Calculated properties

Q: What does PBEsol on HSE06 geometries give for Al-site Cr in wurtzite aluminum nitride (P6_3mc, no. 186) (charge +1, spin 1, about C3v symmetry, nucleus: N with 1 Cr at 1.89 Å and 3 Al at 1.93 Å, 1.89 Å from the atom with the most spin)?
A: The isotropic ¹⁴N hfcc is -3.02 MHz, the ¹⁴N anisotropic hyperfine constant b (A∥ = a + 2b) is -0.96 MHz, the ¹⁴N NQCC is 0.75 MHz and the Voronoi atomic spin population ρ is 0.022 electrons.

Q: What does HSE give for Ge on Ga's site next to Li on Ga's site in wurtzite GaN (P63mc) (charge 0, spin 1/2, about Cs symmetry, nucleus: N with 4 Ga at 1.95 Å, 2.99 Å from the atom with the most spin)?
A: The isotropic ¹⁴N hfcc is 3.98 MHz, the ¹⁴N anisotropic hyperfine constant b (A∥ = a + 2b) is 2.57 MHz, the ¹⁴N NQCC is 0.29 MHz, the EFG asymmetry parameter η is 0.33, the Voronoi atomic spin population ρ is 0.045 electrons and the atomic s spin population ρs (PAW sphere) is 0.002 electrons.

Q: What does HSE give for O on N's site next to a vacancy of B in BN (F-43m) (charge -1, spin 1/2, about Cs symmetry, nucleus: N with 4 B at 1.56 to 1.59 Å, 2.44 Å from the atom with the most spin)?
A: The isotropic ¹⁴N hfcc is 7.23 MHz, the ¹⁴N anisotropic hyperfine constant b (A∥ = a + 2b) is 2.36 MHz, the ¹⁴N NQCC is 0.09 MHz, the Voronoi atomic spin population ρ is 0.037 electrons, the atomic s spin population ρs (PAW sphere) is 0.003 electrons and the p-orbital spin population in the atom's PAW sphere is 0.028 electrons.

Task: estimate the r2SCAN on HSE06 geometries result for a Rh interstitial defect in β-silicon nitride (charge +2, spin 1/2, about Ci symmetry, nucleus: N with 3 Si at 1.75 to 1.76 Å and 1 Rh at 2.49 Å, 2.49 Å from the atom with the most spin, mean of 2 alike) (remark: in a test radical the isotropic part was over 25% off the all-electron value).
Answer: isotropic ¹⁴N hfcc 18.8 MHz and ¹⁴N anisotropic hyperfine constant b (A∥ = a + 2b) 5.80 MHz